Within HSE06 on r²SCAN+rVV10 geometries, a (110) superlattice of perovskite SrTiO3 and LaAlO3 (2 and 2 cation planes in turn, stress-free) (remark: not checked against measurements) is found to have an energy with respect to 0.5 SrTiO₃ + 0.5 LaAlO₃ in their perovskite phases of 37.6 meV per formula unit.